Calculated properties

Task: estimate the HSE06 result for a Sb substitutional on Ge (Sb_Ge) in ordered GeSe₀.₂₅S₀.₇₅ [P1̄] (alloy with ordered site occupancy, 2i crystallographic site with 3 adjacent sulfur atoms, 2.44 Å away on average).
Answer: nearest-neighbor Sb-S distance (charge state +1) 2.49 Å, off-center distance of the Sb dopant, charge state +1 0.04 Å, nearest-neighbor Sb-S distance (charge state -1) 2.54 Å and off-center distance of the Sb dopant, charge state -1 0.74 Å